## a-InGaZnO₄, H atom (of a hydroxyl; nearest O at 0.971 and 1.96 Å; its O has Ga at 2.02 Å (which has 5 O), Ga at 2.08 Å (4 O), Zn at 2.10 Å (5 O)) at an O vacancy holding two H (charge +2; as one H on metal and a hydroxyl; the missing O was bonded to 1 In and 2 Ga; nearest metals Ga at 1.9 Å, Ga at 2.1 Å, In at 2.3 Å, Zn at 2.9 Å and Zn at 3.1 Å)
r2SCAN results
remark: such values missed their lab check, which had only other elements; a learned potential made the glass; includes a lasting rearrangement of the glass
C_Q (e²qQ/h) of ²H: 0.277 MHz
η (EFG): 0.04